DFT results

formula, space group, case, functional, remark, result
CdSe, P63/mmc, "(11-20) surface, 4.1 Å film", DFT-PBEsol, -, E_surf 0.18 J/m²
tetragonal PtMn, P4/mmm, "(101) surface, t_film = 8.9 Å", DFT-PBEsol, not the ground state, net spin moment 2.18 μB/atom